First-principles data

carbon (C) (space group No. 227), monovacancy next to substitutional As, ground-state structure at each charge state q by HSE → relaxation volume at charge +1, Fermi level at the top of the valence band 5.2 Å3, Ω_rel for q = +1 with EF at the conduction-band minimum 6.1 Å3, ∂E^f/∂ε_biax, (001) plane, tensile ε > 0, q = +1, EF = VBM -271 meV/%, lowest slope of formation energy vs. tensile strain among defect orientations, uniaxial stress along [110], charge +1, Fermi level at the valence band maximum -286 meV/%, upper limit over orientations of the formation energy vs. tensile strain slope, uniaxial stress along [110], charge +1, Fermi energy at the valence band edge 18 meV/%
WOCl2 adsorbed on W(110) by rev-vdW-DF2 (remark: this method missed its lab check on binding energies; some starts fell apart, so it may be short-lived) → Gibbs adsorption energy within the harmonic approximation at 200 °C and 10 Pa -3.73 eV, Gibbs adsorption energy within the harmonic approximation at 300 °C and 10 Pa -3.43 eV, Gibbs adsorption energy within the harmonic approximation at 400 °C and 10 Pa -3.14 eV
splitting of chemisorbed CH2CCHCCH2 into adsorbed CH2CCHCCH and a hydrogen adatom on Al-terminated θ-CuAl2(001) by r2SCAN+rVV10//rev-vdW-DF2 (remark: the same calculation in rev-vdW-DF2 missed its lab check) → intrinsic activation energy of the surface step, from the adsorbed reactant 1.20 eV
AlMe2Cl adsorbed on chlorinated monoclinic HfO2(-111), with 2.3 terminal Cl and 6.9 bridging Cl per nm², coverage 0.76 per nm², intact by HSE06-D3//r2SCAN+rVV10 (remark: not checked against measurements) → adsorption energy with respect to 1/2 (AlMe2Cl)2(g) -0.23 eV
cluster of 2 Ir atoms on Ag(111), before reaction with the surface by RPBE (remark: the same calculation in r2SCAN+rVV10 missed its lab check) → energy of the heaped or upright form less the flat-lying form 1.13 eV
Ca-Hf co-doped h-BN-like GaN (12.5% Ca, 12.5% Hf of cation sites), constrained to be planar, zero external stress, random alloy modelled by one Ga36Ca6Hf6N48 SQS by r²SCAN (remark: not checked against measurements) → energy above the wurtzite phase 288.4 meV per formula unit
the gas-phase reaction In(NMe2)3 + H2O → In(NMe2)2(OH) + HNMe2 by transition-state theory on ωB97M-V//PBE0-D3(BJ) (remark: not checked against measurements; the saddle lies below the separated products; the reactants first form a complex; the barrier from the reactants' complex may be much higher) → log10 of the effective first-order rate constant in s⁻¹ for 100 Pa of coreactant at 200 °C 6.8, log10 of the effective first-order rate constant in s⁻¹ for 100 Pa of coreactant at 300 °C 6.1, log10 of the effective first-order rate constant in s⁻¹ for 100 Pa of coreactant at 400 °C 5.5
β-silicon carbide, Bi-on-Si substitution, net charge +1 e by HSE (remark: from a small supercell, whose images affect the defect strongly) → on-site IFC of Bi (isotropic) 28.5 eV/Å²
an adlayer of RhCp on Rh(211), 1.78 nm² cell by rev-vdW-DF2 (remark: a forced packing, past saturation) → WF at 5.1 per nm² 4.13 eV, q_Bader per adsorbate (average, 5.1 nm⁻²) -0.06 e
Σ5 (310)[001] symmetric tilt CSL boundary in L1₂ Al3Sc with Al substituted by Si, substitutional at an Al site 2.8 Å from the GB plane, one solute per 1.06 nm² by r²SCAN (remark: not checked against measurements) → energy change on moving the solute from a substitutional site in bulk Al3Sc to the segregation site -0.23 eV
the gas-phase dissociative electron attachment e⁻ + SnMe2I2 → SnMe2I + I⁻ by ωB97M-V//ωB97X-D3(BJ) (remark: not checked against measurements) → 0 K thermochemical limit for the reaction -0.19 eV
O vacancy near the amorphous HfO2/amorphous InGa3Zn2O8 interface, site in the amorphous InGa3Zn2O8 film, 1.7 Å off interface 2, bonds to 2 gallium, 1 indium and 1 zinc by HISS (remark: one site in one model; shallow levels aren't counted; a nearby site is lower; a lower state of another sort isn't counted; includes a wider rearrangement of the stack; a lower structure may be missing) → thermodynamically stable charge state with EF at the valence band maximum of amorphous InGa3Zn2O8 2 e, stable charge q with the Fermi energy at the amorphous InGa3Zn2O8 conduction-band edge 0.00 e
gaseous TiMe2⁺, doublet, cation of: dimethyltitanium by ωB97X-D3(BJ) → q_Hirshfeld(Ti) 1.02 e, Hirshfeld group charge of each methyl ligand -0.01 e, unpaired spin population on titanium from Hirshfeld analysis 1.04, Hirshfeld Nα − Nβ for each methyl ligand -0.02
an adlayer of atomic C on Al-terminated NiAl(100), 1.0 nm² cell by RPBE//rev-vdW-DF2 (remark: not checked against measurements; the surface itself rearranges) → average formation energy per adsorbate with respect to CH4 and H2 gases, 9.0 adsorbates/nm² 2.08 eV
a-TiO2 (4.1 OH/nm²), tricarbonyl(trimethylenemethane)ruthenium adsorbed on a full inhibitor layer of trimethoxy(propyl)silane (bound by Si(nPr)(OMe)3 + H* → SiC5H13O2* + CH4O; 2.0 per nm²), less one molecule per cell,, 1.46 nm² supercell, gas pressure 10 Pa by transition-state theory on r2SCAN+rVV10 (remark: not checked against measurements; one patch of a glass that a learned potential made; with estimated vibrations) → lg θeq for molecular adsorption at 250 °C, with no reactions considered -6.6
gas-phase dissociative electron attachment e⁻ + SbH2(SMe) → SbH(SMe) + H⁻ by CCSD(T)//ωB97X-D3(BJ) (remark: not checked against measurements) → 0 K thermochemical limit for the reaction 1.93 eV
surface reaction SiIN(CH3)2(ad) → N(CH3)2(ad) + SiI(ad) on Si-terminated MoSi2(10-11) (hexagonal phase) by harmonic transition-state theory on r2SCAN+rVV10//rev-vdW-DF2 (remark: the same calculation in rev-vdW-DF2 missed its lab check on barriers) → log10 k_fwd (s⁻¹) at 200 °C 7.2, log10 k_fwd (s⁻¹) at 300 °C 8.3, log10 k_fwd (s⁻¹) at 400 °C 9.0, log10(k_rev/s⁻¹) at 300 °C, per site at unit coverages 6.2
gas-phase reaction C6H5NH2 + cyclo[OSiH2OSiH2] → C6H5NHSiH2OSiH2OH, second reactant: a molecular model of a siloxane ring of two Si; surface modeled: silica by PBE0-D3(BJ)//ωB97X-D3(BJ) (remark: not checked against measurements) → ΔH of reaction at 298 K -98.6 kJ/mol
low-density a-InGaZnO4 (ρ = 4.75 g/cm³), O atom (bonded to 2 In and 1 Ga at 1.84 to 2.13 Å), quenched sample no. 4, free of defects by LAK on r2SCAN geometries (remark: such values missed their lab check; a learned potential made the glass) → ¹⁷O quadrupole coupling C_Q (eQV_zz/h) 4.03 MHz
baddeleyite (zirconia), interstitial H next to interstitial H, net charge 0 e by r²SCAN → Zr Bader charge (one atom, 4.3 Å from the defect center) 2.66 e, O Bader charge (one atom, 4.7 Å from the defect center) -1.35 e, O Bader charge (one atom, 4.8 Å from the defect center) -1.35 e
bare Ru(0001), full inhibitor layer of trimethylamine (bound by NMe3 → C3H8N* + ½ H2), 1.57 nm² cell, 3.2 molecules per nm² by rev-vdW-DF2//r2SCAN+rVV10 (remark: r2SCAN+rVV10 missed its lab check on layers' densities and losses) → total reaction energy of the layer divided by its number of molecules -0.75 eV, reaction energy for reinstating the most weakly bound molecule in the layer -0.32 eV
dimolybdenum nitride (Mo2N) (space group No. 141), suspended 0.55 nm diameter [110]-oriented nanowire, 12 atoms per unit cell, composition Mo8N4, T = 300 K, transport along the wire axis by PBEsol + non-self-consistent spin-orbit coupling on rescaled r2SCAN geometries (remark: not checked against measurements; partly reconstructed from the ideal cut; functionals differ widely on its moments; its moments gain little, and may vanish with more k-points; gapped, so only thermal carriers conduct and the value is very unsure) → ballistic Landauer conductance 0.422 G₀, ballistic conductance per unit cross-sectional area 0.139 ×10¹⁵ S/m², bulk-normalized ballistic conductance per area 0.151, CRTA conductivity divided by the bulk value at identical τ 0.0376
gas-phase reaction SiH3N(C(CH3)(NCH(CH3)2))(CH(CH3)2) → CH3CH(CH3)NC(CH3)NC(CH3)CH3 + SiH4 by transition-state theory on ωB97M-V//PBE0-D3(BJ) with Lindemann falloff (remark: this method missed its lab check on main-group rates) → log10 of the rate constant in s⁻¹ at 300 °C in 100 Pa of N2 -8.5
amorphous indium gallium zinc oxide with an atomic ratio of In:Ga:Zn = 1:1:4, Ga atom (bonded to 5 O; 3.71 Å from the defect) at an O vacancy (charge 0; the missing O was bonded to 1 In and 3 Zn; nearest metals Zn at 1.5 Å, Zn at 1.7 Å, Zn at 1.8 Å, In at 2.3 Å and Zn at 3.3 Å) by r²SCAN (remark: not checked against measurements; a learned potential made the glass; with the core hole its sign may differ) → Ga 1s binding energy shift in the initial-state approximation, relative to the Ga mean in the pristine film -0.23 eV, initial-state Ga 1s core-level binding energy shift relative to the same atom in the defect-free structure 0.10 eV